Computed values

According to bond-order (force field), ordered Cd₀.₅Zn₀.₅Te [R3m, no. 160] ((0001)-plane biaxial strain: -3%) has a lowest optical phonon at the zone centre (negative if imaginary) of 60.54 cm⁻¹.
According to PET-OMat-S (machine-learned potential), V4CrSe4 [I4/m] has a shear modulus (Hill average) of 32.45 GPa, a Young's modulus (Hill average) of 81.35 GPa, an elastic constant C11 of 81.69 GPa, an elastic constant C12 of 58.25 GPa, an elastic constant C13 of 21.77 GPa and an elastic constant C33 of 128.5 GPa.
According to r2SCAN meta-GGA, Zn₆SnSSe₆ [R3m, no. 160] has a volume of 26.0 Å³ per atom.
According to r2SCAN meta-GGA, Zn₄SSeTe₂ [C2/m, no. 12] has a density of 6.355 g/cm³, a mean distance to the nearest neighbour of 2.644 Å, a lattice constant a of 13.05 Å, a lattice constant b of 3.840 Å, a lattice constant c of 6.646 Å and a β of the conventional cell of 99.90 °.
According to r2SCAN+D3(BJ), SnPtSSe₃ [P3m1, no. 156] (under +2.25% shear between [0001] and [112̄0]) has a mean distance to the nearest neighbour of 2.569 Å, a shortest distance from Pt to its first shell of neighbours of 2.441 Å and a longest distance from Pt to its first shell of neighbours of 2.502 Å.
According to r2SCAN meta-GGA, Ag8Sn [I4/mmm] has an energy of formation of 0.01 eV per atom.
According to SCC-DFTB+LJ (tight binding), C₁₈H₈S₄ [P2₁/c, no. 14] has a mean electron mass of 5.89 electron masses.
At the r2SCAN meta-GGA level, SiCoGe [Pnma] (+2% uniaxial strain along [010]) shows a volume of 14.1 Å³ per atom.
At the HSE06 hybrid DFT level, Rb₂VSeCl₅ [I4mm, no. 107] (same cell size and shape as Rb₂NbSeCl₅) shows a calculated band gap of 2.06 eV.
According to DFT-LDA, YNiIn intermetallic [Pnma, no. 62] has a density of states within about 0.4 eV of the Fermi level of 0.648 states/eV per atom.
At the DFT (PBEsol) level, Ti3In [P4/mmm] shows a density of states within about 0.2 eV of the Fermi level of 1.687 states/eV per atom.
Experiment gives BaPb (Cmcm) a formation enthalpy of -150 kJ/mol. According to HSE06 hybrid DFT, BaPb intermetallic [P6₃/mmc, no. 194] (remark: doubtful: it includes the strain energy of another functional's geometry) has an energy of formation of -0.49 eV per atom.
According to DFT (PBEsol), ordered Hf₂In₀.₅Ga₀.₅ [Cmmm, no. 65] ([010] axis strained uniaxially by -1.2%) has a density of states within about 0.2 eV of the Fermi level of 0.444 states/eV per atom, an energy relative to the unstrained cell of 0.373 meV/atom and a uniaxial stress, positive in tension of -0.518 GPa.
According to r2SCAN+D3(BJ), CH₄N₂Te [P2₁2₁2, no. 18] has a calculated band gap of 2.34 eV.
At the HSE06+D3(BJ) level, C4Te6 [P21/c] (remark: doubtful: it relaxed to a cell whose proportions differ from the given one's by over 8%) shows a calculated band gap of 0.56 eV.
According to DFT (PBEsol), vanadium iridium nitride (V₃IrN) [Pm3̄m, no. 221] (same cell size and shape as Fe₃IrN) has a density of states within about 0.2 eV of the Fermi level of 0.705 states/eV per atom.